1. W3Ta2Ge2Si8 (#42), biaxially strained by +1% in the (001) plane: MACE-MPA-0 (machine-learned potential) strain energy Es 4.151 meV per atom, direction-averaged in-plane stress σip (positive for tension) 4.590 GPa
2. GeSi5N8 (Pm), -1% biaxial strain in the (001) plane: PBEsol (remark: doubtful) strain energy Es 3.080 meV per atom
3. alpha-ZrSi (Pnma), +1.5% biaxial strain in the (010) plane: PET-OMAD-S (machine-learned potential) strain energy Es 5.831 meV per atom, direction-averaged in-plane stress σip (positive for tension) 3.468 GPa
4. ordered Cd0.5Hg0.5S0.5Se0.5 (#160), (0001) in-plane biaxial strain of -3%, no out-of-plane cell relaxation: Stillinger-Weber (force field) strain energy Es 22.09 meV per atom, direction-averaged in-plane stress σip (positive for tension) -4.709 GPa
5. W2TaO8 (#38), [010] axis strained by +1.6%, remaining dimensions unchanged: PET-OMat-S (machine-learned potential) strain energy Es 3.961 meV per atom, axial stress under uniaxial loading (tensile positive) 6.321 GPa
6. Mo3KS3 (#176), (0001) in-plane biaxial strain of -1.5%, no out-of-plane cell relaxation: PET-OMAD-S+D3(BJ) (machine-learned potential) strain energy Es 2.176 meV per atom, direction-averaged in-plane stress σip (positive for tension) -1.296 GPa
7. epsilon-iron monosilicide, biaxially strained by +2% in the (111) plane: SevenNet-l3i5 (machine-learned potential) strain energy Es 8.502 meV per atom, direction-averaged in-plane stress σip (positive for tension) 5.982 GPa
8. Cu4PtPdCo2 (#99), biaxially strained by +0.75% in the (001) plane: MACE-MPA-0 (machine-learned potential) strain energy Es 0.680 meV per atom, direction-averaged in-plane stress σip (positive for tension) 1.110 GPa
9. ordered LiCl0.75Br0.25 (#12), biaxially strained by -2.4% in the (010) plane: PBEsol strain energy Es 4.971 meV per atom, direction-averaged in-plane stress σip (positive for tension) -1.865 GPa
10. Al2Ga3InN6 (#8), biaxially strained by +1.5% in the (001) plane: PET-OMat-S (machine-learned potential) strain energy Es 5.166 meV per atom, direction-averaged in-plane stress σip (positive for tension) 4.547 GPa
11. rock-salt titanium(III) nitride (#225), +1% axial strain in the [001] direction: GFN1-xTB (tight binding) strain energy Es 0.932 meV per atom, axial stress under uniaxial loading (tensile positive) 2.541 GPa
12. ordered Mg0.2Zn0.8O (#156), biaxially strained by +0.5% in the (0001) plane: MACE-MPA-0 (machine-learned potential) strain energy Es 0.404 meV per atom, direction-averaged in-plane stress σip (positive for tension) 1.039 GPa
13. Sc5AlN6 (C2/m), +2.25% uniaxial strain along [100], other dimensions held: r²SCAN strain energy Es 7.366 meV per atom, axial stress under uniaxial loading (tensile positive) 9.876 GPa
14. Ti5ZrN6 (#12), +1.2% axial strain in the [100] direction: PET-OMat-S (machine-learned potential) strain energy Es 1.505 meV per atom, axial stress under uniaxial loading (tensile positive) 3.991 GPa
15. ordered Sc0.4In0.4Ga0.2N (#8), +4.5% [100]/[010] shear strain: r²SCAN strain energy Es 4.659 meV per atom, stress in shear 2.403 GPa
16. spinel trigermanium tetranitride, (001) in-plane biaxial strain of +1.5%, no out-of-plane cell relaxation: PBE+D3(BJ) strain energy Es 7.083 meV per atom, direction-averaged in-plane stress σip (positive for tension) 7.300 GPa
17. ZnGeN2 (P3m1), +2.4% uniaxial strain along [11-20], other dimensions held: PET-OMAD-S (machine-learned potential) strain energy Es 5.469 meV per atom, axial stress under uniaxial loading (tensile positive) 6.133 GPa
18. calcium dichloride (#225), biaxially strained by +3% in the (001) plane: AM05 strain energy Es 12.20 meV per atom, direction-averaged in-plane stress σip (positive for tension) 2.639 GPa
19. ordered RuGe0.75Si0.25 (#146), (0001) in-plane biaxial strain of +2%, no out-of-plane cell relaxation: PBE strain energy Es 14.24 meV per atom, direction-averaged in-plane stress σip (positive for tension) 7.780 GPa
20. GeSc2SeTe3 (#44), biaxially strained by -3.6% in the (001) plane: PBE strain energy Es 31.41 meV per atom, direction-averaged in-plane stress σip (positive for tension) -5.211 GPa
21. FeKCl3 (#62), biaxially strained by +0.75% in the (010) plane: MACE-MPA-0 (machine-learned potential) strain energy Es 0.355 meV per atom, direction-averaged in-plane stress σip (positive for tension) 0.301 GPa
22. Mn4CdS5 (#166), biaxially strained by +0.75% in the (0001) plane: MACE-MPA-0 (machine-learned potential) strain energy Es 0.497 meV per atom, direction-averaged in-plane stress σip (positive for tension) 0.596 GPa
23. AuNaC2N2 (#148), biaxially strained by +1% in the (0001) plane: r²SCAN strain energy Es 0.204 meV per atom, direction-averaged in-plane stress σip (positive for tension) 0.326 GPa
24. Al3Ni2Co2 (#166), (0001) in-plane biaxial strain of +2.4%, no out-of-plane cell relaxation: MEAM (force field) strain energy Es 13.13 meV per atom, direction-averaged in-plane stress σip (positive for tension) 6.419 GPa
25. 14H-carborundum, biaxially strained by +1.5% in the (10-10) plane: Vashishta (force field) strain energy Es 6.333 meV per atom, direction-averaged in-plane stress σip (positive for tension) 6.327 GPa
26. TiTa2Nb2N5 (C2/m), +1% biaxial strain in the (010) plane: SevenNet-0 (machine-learned potential) strain energy Es 4.022 meV per atom, direction-averaged in-plane stress σip (positive for tension) 5.835 GPa
27. cubic yttrium sesquioxide (#206), biaxially strained by -0.5% in the (001) plane: PBE strain energy Es 0.538 meV per atom, direction-averaged in-plane stress σip (positive for tension) -1.076 GPa
28. AlGaNP (#25), [100] axis strained by +1%, remaining dimensions unchanged: LDA (remark: doubtful: it includes the strain energy of another functional's geometry) strain energy Es 6.828 meV per atom
29. ordered IrNiSi0.5Ge1.5 (#6), biaxially strained by +1% in the (001) plane: PET-OMAD-S (machine-learned potential) strain energy Es 2.131 meV per atom, direction-averaged in-plane stress σip (positive for tension) 2.394 GPa
30. ordered Zn0.5Cd0.5Ga0.5Al1.5O4 (#160), biaxially strained by -0.75% in the (0001) plane: MACE-MPA-0 (machine-learned potential) strain energy Es 1.206 meV per atom, direction-averaged in-plane stress σip (positive for tension) -2.517 GPa
31. cubic SrTiO3 (Pm-3m), +0.8% uniaxial strain along [110]: r2SCAN+rVV10 strain energy Es 0.648 meV per atom, axial stress under uniaxial loading (tensile positive) 2.418 GPa
32. AgPb4O4Cl, sheet, +0.5% biaxial strain in its plane: PBE strain energy Es 0.134 meV per atom, mean in-plane 2D stress (positive = tensile) 0.192 N/m